DFT results

Hf<sub>2</sub>Ti<sub>2</sub>SnS<sub>10</sub> (C2/m) | HSE06+D3(BJ) | calculated smallest direct gap 1.516 eV
γ-CsPbI<sub>3</sub>, biaxially strained by +1.5% in the (001) plane | r2SCAN | calculated smallest direct gap 2.881 eV
BaTi<sub>2</sub>O<sub>5</sub> (C2/m), at 12 GPa | HSE06 | calculated smallest direct gap 3.842 eV
LaGaH<sub>4</sub>F<sub>2</sub> (I4/mmm) | PBEsol+SOC | calculated smallest direct gap 2.495 eV
BaLuAgS<sub>2</sub>Te (Cmcm) | PBEsol | calculated smallest direct gap 0.663 eV
ZrSnSe<sub>2</sub>S<sub>2</sub> (P-4), at 3 GPa | HSE06@PBE | calculated smallest direct gap 1.886 eV
GaBN<sub>2</sub> (P-6m2), at 1 GPa | r2SCAN+D3(BJ) | calculated smallest direct gap 2.127 eV
Li<sub>2</sub>Ta<sub>2</sub>SeS<sub>3</sub> (P3m1) | PBEsol | calculated smallest direct gap 1.446 eV